Simulation summary

At the r²SCAN with half a core hole level, an O atom (neighbours Ga at 1.82 Å (which has 4 O), In at 2.10 Å (4 O), In at 2.23 Å (5 O); 3.16 Å from the defect) at an O vacancy (charge +2; the missing O was bonded to 1 In and 2 Zn; nearest metals In at 2.3 Å, Zn at 2.5 Å, Zn at 2.8 Å, Ga at 3.2 Å and Ga at 3.4 Å) in amorphous InGaZnO4 of low density (4.75 g/cm³) (remark: such values missed their lab check; a learned potential made the glass) shows an O K-edge absorption onset shift relative to the same atom without the defect of -0.98 eV and a shift in the center of gravity of the O K-edge absorption relative to the same atom without the defect of -0.11 eV.
According to PBE0-D3(BJ), the gas-phase reaction ZrCl3(NHiPr) → ZrCl3(NH2) + propene (remark: not checked against measurements) has a molar enthalpy of reaction, Δ_rH_m, at 298 K of 89.2 kJ/mol and a reaction entropy ΔS_r (298 K, 1 bar) of 197 J/(mol K).